Computed values

compound	system	functional	remark	result
CCCH2O* + O* → CCCHO* + OH* on Ir(100)	-	harmonic transition-state theory on optB88-vdW//rev-vdW-DF2	the same calculation in rev-vdW-DF2 missed its lab check on barriers	log10 of the forward rate coefficient in s⁻¹ per surface site at 200 °C, for unit coverages of the reactants 1.1; log10 of the forward rate coefficient in s⁻¹ per surface site at 300 °C, for unit coverages of the reactants 3.1; log10 of the forward rate coefficient in s⁻¹ per surface site at 400 °C, for unit coverages of the reactants 4.6; log₁₀(k_−1/s⁻¹), reverse step, per site with θ = 1 for each reacting adsorbate, T = 300 °C 0.1
reaction Ru(C6H6)(tmm)* → Ru(C6H6)* + tmm* on Ru(0001) precovered with 10.1 H per nm²	1.59 nm² cell, tmm: trimethylenemethane	harmonic transition-state theory on RPBE//rev-vdW-DF2	the barrier may be too high, as the path starts above the reactants' lowest state; the search may have missed a lower arrangement of the layer; the path may rise further; only an estimate, as no saddle converged; may be too fast, as any rise to the separated fragments isn't counted; the reactant is unbound in this method, so this means little	log₁₀ of the forward rate constant kf (s⁻¹) at 200 °C 8.7; log₁₀ of the forward rate constant kf (s⁻¹) at 300 °C 9.4; log₁₀ of the forward rate constant kf (s⁻¹) at 400 °C 9.9
the reaction Ni(dmap)* + H* → Ni* + Hdmap* on Al-terminated Ni2Al3(10-11)	Hdmap: 1-dimethylamino-2-propanol, dmap: 1-dimethylamino-2-propoxide	harmonic transition-state theory on rev-vdW-DF2	this method missed its lab check on barriers; the saddle is only one stage's, and another may be higher; DFT didn't follow the whole path	log10 of the forward rate coefficient in s⁻¹ per surface site at 200 °C, for unit coverages of the reactants -9.4; log10 of the forward rate coefficient in s⁻¹ per surface site at 300 °C, for unit coverages of the reactants -5.5; log10 of the forward rate coefficient in s⁻¹ per surface site at 400 °C, for unit coverages of the reactants -2.7; log₁₀(k_−1/s⁻¹), reverse step, per site with θ = 1 for each reacting adsorbate, T = 300 °C 12.4
surface reaction Al(CH3CH(CH2)CH3)2(acac)(ads) → Al(CH3CH(CH2)CH3)2(ads) + acac(ads) on Al/Ru-terminated RuAl(110)	acac: acetylacetonate	harmonic transition-state theory on optB88-vdW//rev-vdW-DF2	the same calculation in rev-vdW-DF2 missed its lab check on barriers; the barrier may be too low, as DFT didn't follow the whole path; DFT didn't follow the whole path	log₁₀ of the forward rate constant kf (s⁻¹) at 200 °C 3.3; log₁₀ of the forward rate constant kf (s⁻¹) at 300 °C 5.2; log₁₀ of the forward rate constant kf (s⁻¹) at 400 °C 6.6; log₁₀(k_−1/s⁻¹), reverse step, per site with θ = 1 for each reacting adsorbate, T = 300 °C 7.6; log10 of the reactive sticking probability at 300 °C 0.0
reaction Co(tmeda)Cl2* → Co(CH3N(CH3)CH2CHN(CH3)CH3)Cl2* + H* on Si-terminated CoSi2(111) precovered with 8.1 H per nm²	1.49 nm² cell, tmeda: tetramethylethylenediamine	harmonic transition-state theory on r2SCAN+rVV10//rev-vdW-DF2	the same calculation in rev-vdW-DF2 missed its lab check on clean surfaces' barriers; an adsorbed state may be short-lived; it may split as it lands; the layer has a lower arrangement that the search missed; the barrier may be too low, as DFT didn't follow the whole path; may be too fast, as any rise to the separated fragments isn't counted	log₁₀ of the forward rate constant kf (s⁻¹) at 200 °C -5.9; log₁₀ of the forward rate constant kf (s⁻¹) at 300 °C -2.3; log₁₀ of the forward rate constant kf (s⁻¹) at 400 °C 0.2
CH3C(CH)N* → CH2C(CH)N* + H* on Al/Cu-terminated θ-CuAl2(101)	-	harmonic transition-state theory on optB88-vdW//rev-vdW-DF2	the same calculation in rev-vdW-DF2 missed its lab check on barriers; the surface itself rearranges	log₁₀ of the forward rate constant kf (s⁻¹) at 200 °C 0.0; log₁₀ of the forward rate constant kf (s⁻¹) at 300 °C 2.2; log₁₀ of the forward rate constant kf (s⁻¹) at 400 °C 3.7; log₁₀(k_−1/s⁻¹), reverse step, per site with θ = 1 for each reacting adsorbate, T = 300 °C 5.1
surface reaction SiBrI_ads → SiI_ads + Br_ads on C54-type TiSi2(131) terminated by both Si and Ti atoms (axis convention a < b < c)	-	harmonic transition-state theory on r2SCAN+rVV10//rev-vdW-DF2	the same calculation in rev-vdW-DF2 missed its lab check on barriers; a bond is so stretched that an adsorbate may be little more than its pieces; further bonds break past the saddle	log₁₀ of the forward rate constant kf (s⁻¹) at 200 °C 12.2; log₁₀ of the forward rate constant kf (s⁻¹) at 300 °C 12.2; log₁₀ of the forward rate constant kf (s⁻¹) at 400 °C 12.2
(CH3)3CNH2(ads) → CH3C(CH2)(CH3)NH2(ads) + H(ads) on Mo(110) at a Br precoverage of 5.3 nm⁻²	surface cell area 1.12 nm²	harmonic transition-state theory on RPBE//rev-vdW-DF2	the layer rearranges into a higher form than its reference, and a lower one may exist; may be too fast, as any rise to the separated fragments isn't counted; the reactant is unbound in this method, so this means little	log₁₀ of the forward rate constant kf (s⁻¹) at 200 °C 0.8; log₁₀ of the forward rate constant kf (s⁻¹) at 300 °C 2.8; log₁₀ of the forward rate constant kf (s⁻¹) at 400 °C 4.3
the reaction TaCp(CO)4* → Ta(cyclo[CCHCHCHCH])(CO)4* + H* on N-terminated ε-TaN(10-11)	-	harmonic transition-state theory on RPBE//rev-vdW-DF2	a lower path, on which other bonds change too, may exist	log₁₀ of the forward rate constant kf (s⁻¹) at 200 °C 8.8; log₁₀ of the forward rate constant kf (s⁻¹) at 300 °C 9.6; log₁₀ of the forward rate constant kf (s⁻¹) at 400 °C 10.2; log10 of the reactive sticking probability at 300 °C -0.2
the reaction Al(EtCp)Cl2* → Al(EtCp)Cl* + Cl* on Al-terminated NiAl(100)	-	harmonic transition-state theory on optB88-vdW//rev-vdW-DF2	the same calculation in rev-vdW-DF2 missed its lab check on barriers; an adsorbate's ring lies on the surface, and has nearly left its metal	log₁₀ of the forward rate constant kf (s⁻¹) at 200 °C 9.6; log₁₀ of the forward rate constant kf (s⁻¹) at 300 °C 10.0; log₁₀ of the forward rate constant kf (s⁻¹) at 400 °C 10.3; log₁₀(k_−1/s⁻¹), reverse step, per site with θ = 1 for each reacting adsorbate, T = 300 °C 9.0
elementary step Rh(CH2CHCH2)(CO)2* → Rh(CH2CHCH2)(CO)* + CO* on RhAl(110) (Al/Rh termination) precovered with 7.9 H per nm²	surface cell area 1.01 nm²	harmonic transition-state theory on RPBE//rev-vdW-DF2	may be too fast, as any rise to the separated fragments isn't counted	log₁₀ of the forward rate constant kf (s⁻¹) at 200 °C 9.0; log₁₀ of the forward rate constant kf (s⁻¹) at 300 °C 9.7; log₁₀ of the forward rate constant kf (s⁻¹) at 400 °C 10.2; log10 of the reactive sticking coefficient at 300 °C, neglecting site blocking by the layer -4.1
elementary step Rh(hfac)* → Rh(CF3C(O)CC(CF3)O)* + H* on the Rh(100) surface	hfac: hexafluoroacetylacetonate	harmonic transition-state theory on optB88-vdW//rev-vdW-DF2	the same calculation in rev-vdW-DF2 missed its lab check on barriers; a bond is so stretched that an adsorbate may be little more than its pieces; the barrier may be far too high, as the path may not begin at the reactant's lowest pose	log₁₀ of the forward rate constant kf (s⁻¹) at 200 °C 4.7; log₁₀ of the forward rate constant kf (s⁻¹) at 300 °C 6.2; log₁₀ of the forward rate constant kf (s⁻¹) at 400 °C 7.2
Al–N(CH3)2 bond cleavage in Al(N(CH3)2)(C2H5)* to Al(C2H5)* + N(CH3)2* on the Al-terminated (110) surface of D023-ZrAl3	-	harmonic transition-state theory on RPBE//rev-vdW-DF2	-	log₁₀ of the forward rate constant kf (s⁻¹) at 200 °C 7.9; log₁₀ of the forward rate constant kf (s⁻¹) at 300 °C 8.9; log₁₀ of the forward rate constant kf (s⁻¹) at 400 °C 9.6; log₁₀(k_−1/s⁻¹), reverse step, per site with θ = 1 for each reacting adsorbate, T = 300 °C 6.4
WF6* + Al* → WF5* + AlF* on W(110)	-	harmonic transition-state theory on optB88-vdW//rev-vdW-DF2	the same calculation in rev-vdW-DF2 missed its lab check on barriers; an adsorbed state has a lower form, perhaps behind a barrier; the saddle is only one stage's, and another may be higher; DFT didn't follow the whole path	log10 of the forward rate coefficient in s⁻¹ per surface site at 200 °C, for unit coverages of the reactants 10.1; log10 of the forward rate coefficient in s⁻¹ per surface site at 300 °C, for unit coverages of the reactants 10.5; log10 of the forward rate coefficient in s⁻¹ per surface site at 400 °C, for unit coverages of the reactants 10.8
*SiH3SiH2 decomposition to *SiH3 + *SiH2 over the Si-terminated (110) facet of Mo3Si already covered by 5.9 O adatoms per nm²	surface cell area 1.35 nm²	harmonic transition-state theory on optB88-vdW//rev-vdW-DF2	the same calculation in rev-vdW-DF2 missed its lab check on clean surfaces' barriers; the layer rearranges into a higher form than its reference, and a lower one may exist; an adsorbate has partly split	log₁₀ of the forward rate constant kf (s⁻¹) at 200 °C 8.9; log₁₀ of the forward rate constant kf (s⁻¹) at 300 °C 9.6; log₁₀ of the forward rate constant kf (s⁻¹) at 400 °C 10.1
AlH(CH3)2* → Al(CH3)2* + H* on Cl-precovered Al/Ir-terminated IrAl(110) (7.8 Cl/nm²)	surface cell area 1.02 nm²	harmonic transition-state theory on RPBE//rev-vdW-DF2	an adsorbed state may be short-lived; it may split as it lands; the saddle has no imaginary mode on a rigid slab; the layer rearranges into a higher form than its reference, and a lower one may exist; the saddle is mainly another motion than the bond's breaking	log₁₀ of the forward rate constant kf (s⁻¹) at 200 °C 9.7; log₁₀ of the forward rate constant kf (s⁻¹) at 300 °C 10.1; log₁₀ of the forward rate constant kf (s⁻¹) at 400 °C 10.4